Calculated properties

Calculations on Sr3Se2Te (P-3m1) with GGA-PBEsol yield a lowest q = 0 optical phonon frequency ν_opt (minus sign if imaginary) of 71.47 cm-1, an ε∞ (isotropic average) of 5.767, a directionally averaged long-wavelength refractive index of 2.401 and a birefringence n∥ − n⊥ relative to the optic axis of -0.014.